r²SCAN+SOC predicts that a (112̄0)-oriented SrCuP surface (space group P6̄m2) (6.1 Å thick film) has an electron affinity (EA) of 3.0 eV.
hybrid DFT (HSE06) predicts that a (010)-oriented ordered Sn₀.₅Ge₀.₅Se₀.₅Te₀.₅ surface (space group Cc) (4.2 Å thick film) has a calculated minimum vertical band gap of 1.333 eV.
hybrid DFT (HSE06) predicts that Li₄V₄Os₄SnPb₃ (space group P4̄3m) has a volume of 15 Å³/atom.
SOGGA predicts that Zn substituting for Cd (site 1 of 2) in CdHg2Te3 (space group Pm) (1 in 4) has an energy of substitution of 0.0 eV.
HISS predicts that Ba2CaPd3O6 (space group Fmmm) has a calculated largest spacing between adjacent energy levels near the Fermi level of 3.698 eV and a calculated energy gap between occupied and unoccupied states of 3.698 eV.
GW (G₀W₀@r²SCAN) predicts that ordered CdTe₀.₅S₀.₂₅Se₀.₂₅ (space group Cm) has a calculated band-gap energy of 1.4 eV.
SCAN+rVV10 gives Cl substituting for Te (Cl_Te) (site 1 of 2) in Y₈PtP₃Te₄ (space group R3̄m) (6.25% Cl substitution) a DOS within ~0.4 eV of EF of 0.518 states/eV per atom.
DFT-PBEsol gives a (100)-oriented Zr₃Cr₂N₅ surface (space group C2/m) (13.1 Å thick film) a net magnetization of 0.5 Bohr magnetons per atom.
DFT-PBEsol predicts that SrMnF5 (space group C2/c) (remark: not the ground state) has a maximum atom-resolved spin moment of 3.308 μ_B.
DFT (r2SCAN) gives Zr4GaGe7 (space group C2) a DOS within ~0.4 eV of EF of 0.226 states/eV per atom.
r²SCAN+SOC gives Ba substituting for Sr (Ba_Sr) in Sr₂PdIn₂Sn₄ (space group I4/mmm) (sublattice concentration 1/8) an energy of substitution of -0.2 eV.
r²SCAN+SOC predicts that Mg₂Pd₈Zn (space group P4/mmm) has a DOS within ~0.4 eV of EF of 0.686 states/eV per atom.
PET-OMAD-S (machine-learned potential) gives a (112̄0)-oriented Ba₂MgAu₆Si surface (space group R3̄m) (10.1 Å thick film) a surface energy γ of 0.6 J m⁻².
hybrid DFT (HSE06) gives neutral C at an interstitial site (Cᵢ) in BaFeAl₃ (space group Pm3̄m) (35-atom simulation cell) a DOS within ~0.4 eV of EF of 0.261 states/eV per atom.
hybrid DFT (HSE06) predicts that In substituting for Fe (15-fold site) in Fe5Si3 (space group P63/mcm) (1 in 20) (remark: doubtful) has a net spin magnetisation per cell of 40.74 μ_B.
hybrid DFT (HSE06) gives a (100)-oriented CaPd₂Sb surface (space group Pnma) (11.3 Å thick film) a calculated band-gap energy of 0.0 eV.
PET-MAD-S 1.6 (machine-learned potential) gives a (101)-oriented LuAu₄ surface (space group I4/m) (10.5 Å thick film) a surface energy γ of 1.3 J m⁻².
PET-OMat-S (machine-learned potential) gives Co substituting for Ru (Co_Ru) in Ti₄RuNi₃ (space group P4/mmm) (sublattice concentration 1/4) an energy of substitution of 0.6 eV.
DFT-PBEsol gives Hf substituting for Ta (Hf_Ta) (site 3 of 3) in Ta₅Ru₃ (space group P4/mmm) (sublattice concentration 1/20) an energy of substitution of -0.5 eV.
HSE06+D3(BJ) predicts that P substituting for Se (P_Se) (site 6 of 6) in ordered W₀.₂₅Mo₀.₇₅Se₁.₅Te₀.₅ (space group Cm) (sublattice concentration 1/12) (remark: doubtful: it includes the strain energy of another functional's geometry) has an energy of substitution of 1.4 eV.
r²SCAN+D3(BJ) predicts that a neutral vacant O site (Va_O) (site 1 of 2) in MgY₂HfO₆ (space group R3) (40-atom supercell, referenced to the pure elements) has a formation energy E_f of 7.3 eV.
LAK gives CrP (space group P6̄m2) a DOS within ~0.4 eV of EF of 0.490 states/eV per atom.
HSE12 gives Ga substituting for In (Ga_In) (next to 3 As and 1 Sb) in InAl₂As₂Sb (space group Pm) (sublattice concentration 1/4) a calculated largest spacing between adjacent energy levels near the Fermi level of 1.142 eV and a calculated energy gap between occupied and unoccupied states of 1.142 eV.
hybrid DFT (HSE06) gives Ge (space group C2/m) a calculated band-gap energy of 0.0 eV.
DFT-PBEsol gives the (100) surface of CsAuTe2Se (space group C2/c) (9.7 Å film) an electron affinity (EA) of 4.1 eV.
SevenNet-l3i5+D3(BJ) (machine-learned potential) predicts that Ga₁₃Si₂Al₅B₅As₂₅ (space group P1) (distant dopant pair) has an energy of the pair relative to the two isolated defects of -0.012 eV.
HISS gives MoInO₄ (space group Cmmm) a net magnetization of 0.2 Bohr magnetons per atom.
DFT (r2SCAN) predicts that a (101̄0)-oriented Nb₂CrFe₃ surface (space group P6₃/mmc) (8.3 Å thick film) (remark: doubtful) has an electron work function of 4.2 eV.
DFT-PBEsol gives Cd substituting for Au (Cd_Au) in Zr₂AuAg (space group I4/mmm) (sublattice concentration 1/8) an energy of substitution of 0.8 eV.
DFT (LDA) predicts that the (101) surface of CdO (space group I4/m) (10.4 Å film) has an electron affinity (EA) of 5.2 eV.
DFT-PBEsol gives BeHg₃S₄ (space group I4̄2m) a volume of 22 Å³/atom.
DFT-PBEsol gives the (010) surface of NaO (space group Immm) (19.4 Å film) an electron affinity (EA) of 2.2 eV.